La2SnO5 [Pnma] by HSE06 => theoretical minimum vertical gap between the valence and conduction bands 4.63 eV, theoretical band-gap energy (incl. SOC) 4.56 eV
In3VO6 [Ia-3], element: O by r²SCAN+U => formation energy of a surface O vacancy 3.59 eV
trigonal Sc2In4O9 [P-3c1] by HSE06's gap, shifted by Allen-Heine-Cardona theory (r²SCAN) and a learned potential's expansion (of a structure that only it relaxed) => 300 K electronic band gap with lattice vibrations treated in r²SCAN 3.52 eV
Ca3TeO6 [R-3] by HSE06 => theoretical electronic band gap 5.04 eV